DFT results

Compound & System & Method & Remark & ε$_{vert}$(-1 → 0) − E$_{VBM}$ of 4H-SiC [eV] & Lattice relaxation energy following the vertical -1 → 0 transition [eV] & ΔQ between the relaxed geometries of charge states 0 and -1 [amu^½ Å] \\
\hline
Ti on Si's site near the interface of SiO2 on the polar faces of 4H-SiC & 1.3 Å into the amorphous SiO2 from interface 2, the C face, (000-1), of 4H-SiC against SiO2, at a site bonded to 1 C + 3 O & HSE & one site in one model; one charge is only metastable; this method missed its lab check & 2.66 & 0.84 & 2.4 \\